r2SCAN+rVV10 run on SbTa2 [P4/nmm] finished: magnetization M = 0.00 μB/atom
DFT (r2SCAN) run on CuNiZn [P2/m] finished: average volume per atom = 11.6 Å³/atom
DFT (r2SCAN) run on Cu3Sc [I4/mmm] finished: heat of formation = -0.15 eV atom⁻¹
PBEsol run on Si: silicon with 1 As, 1 F and 2 H added, and 2 Si removed, structure 75de4d finished: energy difference ΔE with respect to the starting configuration = -0.46 eV